Within LAK ΔSCF on r2SCAN geometries, a Si atom (bonded to 3 O at 1.62 to 1.68 Å and 1 Si at 2.46 Å; 1.4 Å from the defect's centre; 3.5 Å into the amorphous SiO2 from the electrode's outer plane) at an O vacancy (3.9 Å into the amorphous SiO2 from the electrode's outer plane) in a stack of amorphous SiO₂ layer between (001)-oriented TiN electrodes with an additional 1.7 oxygen atoms per square nanometre (remark: atoms' shifts narrowly missed their lab check; one small model of the interface; the oxide's binding energies are probably too high) is found to have a core-level Si 2p binding energy (from the Fermi level, calibrated to one measured line) of 102.68 eV.